1. AlAs, Rh$_{Al}$: DFT-r2SCAN (remark: this charge state isn't settled) minimum Rh–As interatomic distance in charge state 0 2.40 Å, Rh displacement from the ideal lattice site, charge state 0 0.23 Å, minimum Rh–As interatomic distance in charge state -1 2.45 Å, Rh displacement from the ideal lattice site, charge state -1 0.03 Å